Task: estimate the DFT-r2SCAN result for an O atom (bonded to 1 In and 3 Zn; 3.27 Å from the defect) at an O vacancy with one H 4.0 Å away (charge -1; as H on metal; the missing O was bonded to 2 Ga and 2 Zn; the metals nearest to the vacant site are Ga at 1.3 Å, Zn at 1.8 Å, Zn at 2.0 Å, Zn at 3.1 Å and Ga at 3.6 Å) in amorphous indium gallium zinc oxide with an atomic ratio of In:Ga:Zn = 1:3:6 (remark: such values missed their lab check; a learned potential made the glass; metals trap two of the electrons, and in HSE06 such forms are almost never as stable as charge +1; includes a lasting rearrangement of the glass).
Answer: quadrupole coupling C_Q of ¹⁷O -2.00 MHz and field-gradient asymmetry η 0.80

Q: What does DFT-r2SCAN give for an O atom (bonded to 1 In and 3 Ga; to 1 In and 2 Ga without the defect; 3.01 Å from the defect) at an O vacancy with one H 2.1 Å away (charge -1; as H on metal; the missing O was bonded to 2 In and 1 Ga; the metals nearest to the vacant site are Ga at 1.6 Å, In at 2.0 Å, In at 2.2 Å, In at 3.7 Å and Ga at 3.7 Å) in amorphous In-Ga mixed oxide with a molar In-to-Ga ratio of 1:1 (remark: such values missed their lab check; a learned potential made the glass; it may ionize in a larger cell; metals trap two of the electrons, and in HSE06 such forms are almost never as stable as charge +1)?
A: The quadrupole coupling C_Q of ¹⁷O is -2.55 MHz and the field-gradient asymmetry η is 0.75.